{"compound": "HfNi2N", "space_group": "I4/mmm, no. 139", "method": "DFT (r2SCAN)", "total magnetic moment per atom [μ_B/atom]": 0.00}